Formula & Space group & Functional & Result \\
\hline
InPd$_{6}$Ba$_{2}$Ge & C2/m, No. 12 & DFT-r2SCAN & magnitude of the In quadrupole coupling constant 468 MHz; highest zero-field quadrupole resonance frequency of the In nuclei 77.9 MHz; EFG tensor eigenvalue V$_{zz}$ for Ge -11.5 ×10²¹ V/m²; asymmetry parameter η of the Ge EFG tensor 0.07; magnitude of the Ge quadrupole coupling constant 54.6 MHz; highest zero-field quadrupole resonance frequency of the Ge nuclei 9.10 MHz \\
NbMoS4 & P-6m2 & r2SCAN+rVV10 & magnitude of the Mo quadrupole coupling constant 4.45 MHz; highest zero-field quadrupole resonance frequency of the Mo nuclei 1.33 MHz \\
Mg$_{2}$Ca$_{2}$As$_{2}$O & I4/mmm, No. 139 & DFT-r2SCAN & magnitude of the Mg quadrupole coupling constant 8.72 MHz; highest zero-field quadrupole resonance frequency of the Mg nuclei 2.61 MHz; EFG tensor eigenvalue V$_{zz}$ for As 2.23 ×10²¹ V/m²; asymmetry parameter η of the As EFG tensor 0.00; magnitude of the As quadrupole coupling constant 16.8 MHz; highest zero-field quadrupole resonance frequency of the As nuclei 8.40 MHz \\
Al$_{2}$Au$_{8}$Ti & C2/m, No. 12 & DFT-r2SCAN & magnitude of the Al quadrupole coupling constant 7.06 MHz; highest zero-field quadrupole resonance frequency of the Al nuclei 2.11 MHz \\
TiMnRuSn & I-4m2 & DFT-r2SCAN & magnitude of the Mn quadrupole coupling constant 5.03 MHz; highest zero-field quadrupole resonance frequency of the Mn nuclei 1.51 MHz; EFG tensor eigenvalue V$_{zz}$ for Ru 0.068 ×10²¹ V/m²; asymmetry parameter η of the Ru EFG tensor 0.00; magnitude of the Ru quadrupole coupling constant 0.756 MHz; highest zero-field quadrupole resonance frequency of the Ru nuclei 0.227 MHz \\
MoCa$_{2}$SrO$_{6}$ & P2$_{1}$/c, No. 14 & DFT-r2SCAN & magnitude of the Ca quadrupole coupling constant 3.14 MHz; highest zero-field quadrupole resonance frequency of the Ca nuclei 0.615 MHz; EFG tensor eigenvalue V$_{zz}$ for Mo -4.53 ×10²¹ V/m²; asymmetry parameter η of the Mo EFG tensor 0.51; magnitude of the Mo quadrupole coupling constant 2.41 MHz; highest zero-field quadrupole resonance frequency of the Mo nuclei 0.691 MHz \\
Cr$_{2}$LaC$_{2}$ & Fddd, No. 70 & DFT-r2SCAN & magnitude of the Cr quadrupole coupling constant 10.4 MHz; highest zero-field quadrupole resonance frequency of the Cr nuclei 5.19 MHz; EFG tensor eigenvalue V$_{zz}$ for C -1.27 ×10²¹ V/m²; asymmetry parameter η of the C EFG tensor 0.91 \\
MoFr$_{3}$Cl$_{6}$ & P$\bar{3}$1c, No. 163 & r2SCAN+U+rVV10 & magnitude of the Cl quadrupole coupling constant 20.8 MHz; highest zero-field quadrupole resonance frequency of the Cl nuclei 10.4 MHz \\
PdK$_{2}$CsF$_{5}$ & P4/mbm, No. 127 & DFT-r2SCAN & magnitude of the K quadrupole coupling constant 2.98 MHz; highest zero-field quadrupole resonance frequency of the K nuclei 1.61 MHz \\
Al$_{3}$AuTi$_{2}$ & R$\bar{3}$m, No. 166 & DFT-r2SCAN & magnitude of the Al quadrupole coupling constant 1.23 MHz; highest zero-field quadrupole resonance frequency of the Al nuclei 0.342 MHz \\
HfScSr$_{2}$O$_{6}$ & C2/m, No. 12 & DFT-r2SCAN & magnitude of the Sc quadrupole coupling constant 3.83 MHz; highest zero-field quadrupole resonance frequency of the Sc nuclei 0.820 MHz; EFG tensor eigenvalue V$_{zz}$ for Hf -4.15 ×10²¹ V/m²; asymmetry parameter η of the Hf EFG tensor 0.29; magnitude of the Hf quadrupole coupling constant 338 MHz; highest zero-field quadrupole resonance frequency of the Hf nuclei 71.7 MHz \\
La2RuPt3Al4 & P-4m2 & DFT-r2SCAN & magnitude of the Ru quadrupole coupling constant 101 MHz; highest zero-field quadrupole resonance frequency of the Ru nuclei 30.2 MHz \\
CoTi$_{5}$As$_{2}$ & I4/mcm, No. 140 & DFT-r2SCAN & magnitude of the As quadrupole coupling constant 69.7 MHz; highest zero-field quadrupole resonance frequency of the As nuclei 39.7 MHz \\
CoC6O2N6H8 & C2/m & r2SCAN+rVV10 & magnitude of the O quadrupole coupling constant 10.5 MHz; highest zero-field quadrupole resonance frequency of the O nuclei 2.90 MHz \\
SrRuSn2 & P21/m & DFT-r2SCAN & magnitude of the Ru quadrupole coupling constant 32.8 MHz; highest zero-field quadrupole resonance frequency of the Ru nuclei 9.32 MHz \\
Ba$_{2}$SbSe$_{3}$ & Immm, No. 71 & r2SCAN+rVV10 & magnitude of the Sb quadrupole coupling constant 341 MHz; highest zero-field quadrupole resonance frequency of the Sb nuclei 98.6 MHz \\
C$_{18}$H$_{10}$Cl$_{8}$CuF$_{4}$N$_{2}$S$_{2}$ & P$\bar{1}$, No. 2 & r2SCAN+rVV10 & magnitude of the Cu quadrupole coupling constant 22.4 MHz; highest zero-field quadrupole resonance frequency of the Cu nuclei 11.3 MHz; EFG tensor eigenvalue V$_{zz}$ for S -27.4 ×10²¹ V/m²; asymmetry parameter η of the S EFG tensor 0.64; magnitude of the S quadrupole coupling constant 46.0 MHz; highest zero-field quadrupole resonance frequency of the S nuclei 24.5 MHz \\
RhYGe$_{2}$ & R$\bar{3}$m, No. 166 & DFT-r2SCAN & magnitude of the Ge quadrupole coupling constant 25.0 MHz; highest zero-field quadrupole resonance frequency of the Ge nuclei 4.16 MHz \\
Cu$_{2}$Sr$_{2}$SbP & P$\bar{6}$m2, No. 187 & DFT-r2SCAN & magnitude of the Sb quadrupole coupling constant 30.4 MHz; highest zero-field quadrupole resonance frequency of the Sb nuclei 9.11 MHz; EFG tensor eigenvalue V$_{zz}$ for P -4.06 ×10²¹ V/m²; asymmetry parameter η of the P EFG tensor 0.00 \\
Al$_{2}$Dy$_{2}$SrO$_{7}$ & I4/mmm, No. 139 & DFT-r2SCAN & magnitude of the Al quadrupole coupling constant 5.71 MHz; highest zero-field quadrupole resonance frequency of the Al nuclei 1.71 MHz \\
AlCl3·6H2O & R-3c & r2SCAN+rVV10 & magnitude of the O quadrupole coupling constant 9.10 MHz; highest zero-field quadrupole resonance frequency of the O nuclei 2.61 MHz; EFG tensor eigenvalue V$_{zz}$ for Cl -4.55 ×10²¹ V/m²; asymmetry parameter η of the Cl EFG tensor 0.50; magnitude of the Cl quadrupole coupling constant 9.00 MHz; highest zero-field quadrupole resonance frequency of the Cl nuclei 4.68 MHz \\
PuLaNa$_{2}$O$_{6}$ & P2$_{1}$/c, No. 14 & r2SCAN+U & magnitude of the La quadrupole coupling constant 44.3 MHz; highest zero-field quadrupole resonance frequency of the La nuclei 8.72 MHz \\
ScAcO$_{2}$S & P4mm, No. 99 & DFT-r2SCAN & magnitude of the S quadrupole coupling constant 2.97 MHz; highest zero-field quadrupole resonance frequency of the S nuclei 1.48 MHz \\
CaZn5Ga2 & Immm & DFT-r2SCAN & magnitude of the Ga quadrupole coupling constant 9.05 MHz; highest zero-field quadrupole resonance frequency of the Ga nuclei 4.64 MHz \\